[GFN1-xTB (tight binding)] ordered WS0.75Se1.25 (space group No. 8), Cm ordering, 40% unlike pairs: energy relative to the Cm order with 50% unlike pairs = 3.587 meV/atom
[PBEsol] CSn9 (space group I-4): formation energy = 0.2 eV per atom
[PBEsol] 2H-BaMnO3 (space group No. 194) (remark: not the ground state): density = 5.904 g/cm³, mean distance to the nearest neighbour = 2.089 Å, lattice constant a = 5.671 Å, lattice constant c = 4.852 Å, shortest distance from Mn to another atom = 1.901 Å; vs measured: a = 5.7, c = 4.8 Å (BaNiO3 type, low-temperature form); BaMnO3 (β, hexagonal, P63/mmc): density = 6.11 g/cm³ (X-ray density)
[PBEsol] Fe3Pt4Ni5 (space group No. 38), +1.5% (010) biaxial strain: lattice constant a = 3.722 Å, lattice constant b = 15.40 Å, lattice constant c = 5.277 Å, density = 13.63 g/cm³, mean distance to the nearest neighbour = 2.531 Å, shortest distance from Ni to its first shell of neighbours = 2.470 Å
[PBE] ordered ZnS0.5Se0.5 (space group No. 156): hole mass (harmonic mean over directions) = 0.357 m_e
[LDA] CsCl-type RuSi (space group Pm-3m) (remark: doubtful): density of states within about 0.2 eV of the Fermi level = 0.125 states/eV per atom
[LDA] CoNiCu (space group No. 156), -0.75% (10-10) biaxial strain: density of states within about 0.2 eV of the Fermi level = 1.036 states/eV per atom, mean Fermi velocity = 2.991 10⁵ m/s, spin polarisation near the Fermi level = -62.73 %, largest spin moment on one atom = 1.420 μB, energy relative to the unstrained cell = 1.598 meV/atom, mean in-plane stress, positive in tension = -3.167 GPa
[PW91] ordered Hf0.5Ti0.5Ge0.5Si1.5 (space group No. 5), +1.2% (001) biaxial strain: density of states within about 0.2 eV of the Fermi level = 0.352 states/eV per atom